When a neutral Zn-on-Cd antisite in CdSnZnO3 (space group P21/m) (24-atom cell, from the pure elements) is calculated with DFT-LDA (remark: doubtful: it includes the strain energy of another functional's geometry), the energy of formation is 0.0 eV.
We ran DFT (r2SCAN) on a CuSr$_{2}$(010) slab (space group Pnma) (4.3 Å thick film) and found that its density of states N(E) averaged over approximately E$_{F}$ ± 0.2 eV is 0.739 states/eV per atom.
When the point defect Zn$_\text{Te}^{0}$ (next to 3 Cd and 1 Zn) in ZnCd$_{3}$MgTe$_{5}$ (space group Cm) (vs. pure elements, 30 atoms/cell) is calculated with DFT (PBEsol) (remark: doubtful), the energy of formation is 3.2 eV.
When Hf2NbTi2C5 (space group R-3m) is calculated with DFT (r2SCAN), the density of states N(E) averaged over approximately E$_{F}$ ± 0.4 eV is 0.205 states/eV per atom.
We ran hybrid DFT (HSE06) on Fe substituting for Mn (site 1 of 2) in WMn2 (space group P63/mmc) (1 in 24) (remark: doubtful: the cells may differ in a second way, such as a distortion that only some of them made, so their differences needn't come from the stated change) and found that its density of states N(E) averaged over approximately E$_{F}$ ± 0.4 eV is 0.785 states/eV per atom.
We ran DFT (PBEsol) on the point defect Ge$_\text{Ga}$ in GaInPSb (space group P3m1) (Ge doping level: 25%) and found that its theoretical E$_{LUMO}$ − E$_{HOMO}$ is 0.000 eV.
We ran DFT (r2SCAN) on the point defect As$_\text{Se}$ (site 1 of 3) in ZnBe$_{2}$Se$_{3}$ (space group Cc) (1-in-18 replacement) and found that its total magnetic moment per cell is 0.998 Bohr magnetons and its max. atomic spin moment m$_{s}$ is 0.255 Bohr magnetons.
When a (110) thin film of ZnNi$_{4}$ (~12 Å thick ({210} of the parent cubic lattice)) is calculated with HISS, the net magnetization is 0.7 μB/atom.
When In$_{2}$MgSeSTe$_{2}$ (space group P1) is calculated with mBEEF (remark: doubtful: it includes the strain energy of another functional's geometry), the heat of formation is -0.7 eV/atom.
We ran HSE03 on the point defect Ti$_\text{V}^{0}$ in VTi$_{2}$O$_{6}$ (space group P4$_{2}$/mnm) (36-atom host supercell) and found that its theoretical E$_{LUMO}$ − E$_{HOMO}$ is 1.943 eV, its total magnetic moment per cell is 3 Bohr magnetons and its max. atomic spin moment m$_{s}$ is 0.842 Bohr magnetons.
We ran DFT (PBEsol) on an Ag$_{4}$Au$_{4}$Pd(001) slab (space group I4/mmm) (8.0 Å thick film) (remark: doubtful: the k-mesh, or the interpolation on it, may be too coarse) and found that its density of states N(E) averaged over approximately E$_{F}$ ± 0.2 eV is 0.313 states/eV per atom.
We ran rev-vdW-DF2 on a freestanding sheet of PdPt$_{2}$Se$_{6}$ (space group P$\bar{3}$1m) (2-layer) and found that its workfunction is 5.1 eV.
We ran hybrid DFT (HSE06) on Al$_{2}$Si$_{2}$S$_{5}$O (space group Cm) and found that its density is 2.718 g/cc, its average distance from each atom to its closest neighbor is 2.018 Å, its lattice constant a is 5.703 Å, its unit-cell edge length b is 9.993 Å, its cell parameter along the c axis is 6.174 Å and its angle β between the conventional lattice vectors a and c is 95.82 °.
When a Pd$_{4}$HfSc$_{3}$(11$\bar{2}$0) slab (space group R$\bar{3}$m) (9.3 Å thick film) is calculated with DFT (PBEsol), the γ$_{surf}$ is 1.4 J/m².
When Ni$_{4}$IrW (space group F$\bar{4}$3m) is calculated with DFT (r2SCAN), the cell volume per atom is 12 Å3/atom.
We ran DFT (PBEsol) on GaCoMo (space group I4mm) and found that its heat of formation is -0.2 eV/atom.
We ran HSEsol on the point defect Au$_\text{Cu}$ in Cu3Au-type Cu$_{3}$Pd (Au doping level: 3.7%) and found that its density of states N(E) averaged over approximately E$_{F}$ ± 0.4 eV is 0.238 states/eV per atom.
We ran HSE03 on the (100) surface of Sr2CuFeO3S (space group P4/nmm) (3.8 Å film) (remark: doubtful: this k-mesh is coarse for a metal) and found that its workfunction is 3.1 eV.
We ran SOGGA on a Fe$_{2}$YGeP(100) slab (space group I4mm) (3.9 Å thick film) and found that its net magnetization is 0.4 μB/atom.
We ran EAM (force field) on a CuAg(110) slab (space group P4/mmm) (6.1 Å thick film) and found that its γ$_{surf}$ is 1.2 J/m².
When a freestanding sheet of InSbSeTe$_{2}$ (space group R$\bar{3}$m) (thickness 1 layer) is calculated with rev-vdW-DF2, the theoretical lowest direct bandgap is 0.608 eV.
When a Sn$_{2}$Pd$_{3}$Au$_{2}$(100) slab (space group C2/m) (9.0 Å thick film) is calculated with WC, the density of states N(E) averaged over approximately E$_{F}$ ± 0.2 eV is 0.421 states/eV per atom.
When the point defect In$_\text{Cu}^{0}$ (site 3 of 3) in In$_{2}$Cu$_{9}$Zr (space group R$\bar{3}$m) (36-atom host supercell) is calculated with hybrid DFT (HSE06), the density of states N(E) averaged over approximately E$_{F}$ ± 0.4 eV is 0.316 states/eV per atom.
We ran r2SCAN+D3(BJ) on a freestanding sheet of bismuth thiobromide (BiSBr) (space group P2$_{1}$/m) (2-layer) and found that its conduction band minimum below the vacuum level is 4.8 eV.